Simulation summary

We ran SevenNet-0+D3(BJ) (machine-learned potential) on ScOCl (space group Pmmn, #59) and found that its bulk modulus is 44 GPa. We ran DFT (PBEsol) on KMn2Br7 (space group Cmmm, #65) (remark: not the ground state) and found that its bulk modulus is 12 GPa. When CaLaAuCd (space group F-43m, #216) (constrained to the CaLaAuZn lattice) is calculated with DFT (PBEsol), the bulk modulus is 74 GPa. We ran r2SCAN meta-GGA on IrCuZn6 (space group Pmm2, #25) and found that its bulk modulus is 134 GPa.